{"formula": "tetragonal ScTiCu4Al2", "sg": "P4/mmm, No. 123", "xc": "r2SCAN", "reflectance at a wavelength of 450 nm [%]": 38, "reflectance at a wavelength of 550 nm [%]": 39, "reflectance at a wavelength of 633 nm [%]": 47, "reflectance at a wavelength of 650 nm [%]": 49}
{"formula": "cubic SrNi4Sb12", "sg": "Im-3, No. 204", "xc": "r2SCAN", "ε_2 at 3 eV excluding the intraband (Drude) term": 21, "ε_2 at 5 eV excluding the intraband (Drude) term": 6.3}